AlN, Cr incorporated on the Al sublattice (CrAl), with the pure elements as reservoirs | rev-vdW-DF2 with HSE06 band edges (remark: not checked against measurements) | defect formation energy E^f for a mid-gap Fermi level: 3.37 eV | stable charge state q at midgap EF: 1 e
4H-SiC, Ti incorporated on the Si sublattice (TiSi), on the 2a site with 4 C neighbours at a mean 1.88 Å, with the pure elements as reservoirs | r²SCAN with HSE06 band edges (remark: not checked against measurements) | defect formation energy E^f for a mid-gap Fermi level: 0.91 eV | stable charge state q at midgap EF: 0.00 e
orthorhombic Ta3N5, S incorporated on the N sublattice (SN), on the 8f site with 3 Ta neighbours at a mean 2.01 Å, with the pure elements as reservoirs | HSE06 hybrid DFT (remark: not checked against measurements) | defect formation energy E^f for a mid-gap Fermi level: 0.46 eV | stable charge state q at midgap EF: 1 e | energy of formation for net charge +1 with the electron chemical potential at the VBM: -0.67 eV
2H-WS2 [P63/mmc], B incorporated on the S sublattice (BS), with the pure elements as reservoirs | rev-vdW-DF2 with HSE06 band edges (remark: not checked against measurements) | defect formation energy E^f for a mid-gap Fermi level: 3.64 eV | stable charge state q at midgap EF: -1 e
α-SnO [P4/nmm], Mn on Sn's site, with the pure elements as reservoirs | HSE06 hybrid DFT (remark: an unsure finite-size correction; a hybrid suits this metal reservoir poorly; not checked against measurements) | defect formation energy E^f for a mid-gap Fermi level: -1.36 eV | stable charge state q at midgap EF: 0.00 e | energy of formation for net charge 0 with the electron chemical potential at the VBM: -1.36 eV
α-Ga2O3, Mg incorporated on the Ga sublattice (MgGa), with the pure elements as reservoirs | rev-vdW-DF2 with HSE06 band edges (remark: not checked against measurements) | defect formation energy E^f for a mid-gap Fermi level: -0.81 eV | stable charge state q at midgap EF: -1 e
C [Fd-3m], O on C's site, with the pure elements as reservoirs | HSE06 hybrid DFT (remark: not checked against measurements) | defect formation energy E^f for a mid-gap Fermi level: 5.31 eV | stable charge state q at midgap EF: 0.00 e | energy of formation for net charge +2 with the electron chemical potential at the VBM: 2.95 eV | energy of formation for net charge +1 with the electron chemical potential at the VBM: 3.29 eV | energy of formation for net charge 0 with the electron chemical potential at the VBM: 5.31 eV | energy of formation for net charge -1 with the electron chemical potential at the VBM: 9.45 eV
2H-MoS2 [P63/mmc], C incorporated on the Mo sublattice (CMo), with the pure elements as reservoirs | r²SCAN+rVV10 with HSE06 band edges (remark: not checked against measurements) | defect formation energy E^f for a mid-gap Fermi level: 7.72 eV | stable charge state q at midgap EF: -1 e
C-type Sc2O3, H incorporated on the O sublattice (HO), with the pure elements as reservoirs | r²SCAN with HSE06 band edges (remark: not checked against measurements) | defect formation energy E^f for a mid-gap Fermi level: 4.18 eV | stable charge state q at midgap EF: 1 e
InSb, S incorporated on the Sb sublattice (SSb), with the pure elements as reservoirs | HSE06 hybrid DFT (remark: an unsure finite-size correction; not checked against measurements) | defect formation energy E^f for a mid-gap Fermi level: -0.47 eV | stable charge state q at midgap EF: 1 e | energy of formation for net charge +1 with the electron chemical potential at the VBM: -0.65 eV
cubic Dy2O3, As incorporated on the Dy sublattice (AsDy), on the 8a site with 6 O neighbours at a mean 2.28 Å, with the pure elements as reservoirs | rev-vdW-DF2 with HSE06 band edges (remark: the guest's 4f shell is frozen; not checked against measurements) | defect formation energy E^f for a mid-gap Fermi level: 6.90 eV | stable charge state q at midgap EF: 0.00 e
AlAs, interstitial F (F(i)), with the pure elements as reservoirs | rev-vdW-DF2 with HSE06 band edges (remark: a lower state may be missing; not checked against measurements) | defect formation energy E^f for a mid-gap Fermi level: -2.92 eV | stable charge state q at midgap EF: -1 e
baddeleyite-type HfO2, interstitial N (N(i)), with the pure elements as reservoirs | rev-vdW-DF2 with HSE06 band edges (remark: a lower state may be missing; not checked against measurements) | defect formation energy E^f for a mid-gap Fermi level: 4.15 eV | stable charge state q at midgap EF: -1 e
Ge, substitutional Cr (CrGe), with the pure elements as reservoirs | r²SCAN with HSE06 band edges (remark: an unsure finite-size correction; not checked against measurements) | defect formation energy E^f for a mid-gap Fermi level: 1.80 eV | stable charge state q at midgap EF: -1 e
rutile MgF2, interstitial O (O(i)), with the pure elements as reservoirs | rev-vdW-DF2 with HSE06 band edges (remark: a lower state may be missing; not checked against measurements) | defect formation energy E^f for a mid-gap Fermi level: 3.48 eV | stable charge state q at midgap EF: 0.00 e
AlSb, interstitial Ta (Ta(i)), with the pure elements as reservoirs | HSE06 hybrid DFT (remark: a lower state may be missing; a hybrid suits this metal reservoir poorly; not checked against measurements) | defect formation energy E^f for a mid-gap Fermi level: 3.36 eV | stable charge state q at midgap EF: 1 e | energy of formation for net charge +2 with the electron chemical potential at the VBM: 1.84 eV | energy of formation for net charge +1 with the electron chemical potential at the VBM: 2.48 eV | energy of formation for net charge 0 with the electron chemical potential at the VBM: 3.52 eV | energy of formation for net charge -1 with the electron chemical potential at the VBM: 4.93 eV